Simulation summary

crystal & space group & case & theory & remark & result \\
\hline
HfTa₂Ge₂ & P4/mbm & Sb atom occupying a Ge lattice site, site fraction 1/12 & HSE06 & doubtful: it includes the strain energy of another functional's geometry & substitution energy 1.78 eV \\
Na6TeSeH2 & Fm-3m & - & r2SCAN & - & energy of formation -0.81 eV/atom \\
hexagonal NbB₂ & - & Rh atom occupying a Nb lattice site, site fraction 1/8 & mBEEF & - & density of states within about 0.4 eV of the Fermi level 0.316 states/eV per atom \\
TaS2H & R3m & sheet, 2 layers & r2SCAN+D3(BJ) & - & cleavage energy 0.43 J/m2 \\
24R-SiC & - & Ge atom occupying a C lattice site (site 3 of 8), x_Ge = 12.5% & PBEsol & - & calculated gap between filled and empty levels 0.000 eV \\
LuScMn₂Fe₂C₄ & C2 & - & HSE06 & - & energy of formation 0.29 eV/atom \\
Sr₂PdGa₁₀ & I4/mmm & (101) surface, t_film = 12.9 Å & HSE06 & doubtful & density of states within about 0.2 eV of the Fermi level 0.261 states/eV per atom \\
Y₃ScBiTe₃ & Amm2 & - & PET-MAD-S 1.6 (machine-learned potential) & - & highest zone-centre vibration of the computed cell 176.4 cm⁻¹; energy of mixing from Sc4BiTe3 and Y4BiTe3 in the Cmmm structure 3.074 meV/atom \\